First-principles data

r2SCAN+rVV10 predicts that the reaction Ga-O + H2O → Ga-OH + H-O of one molecule with one Ga-O bond in InGaZnO₄ with an amorphous structure (at one 1.91 Å bond picked for a low transition state, with the attacked Ga bonded to 5 O, and the leaving O to 2 Ga and 1 In at angles of 104° and 105° to the bond, with the molecule beside it, before it reacts) (remark: a learned potential made the glass; other bonds change too) has a Bader charge of the attacked Ga of 1.94 e, a Bader charge of the leaving O of -1.29 e, a Bader charge of the molecule's O of -1.34 e and a Bader charge of the transferred H of 0.64 e.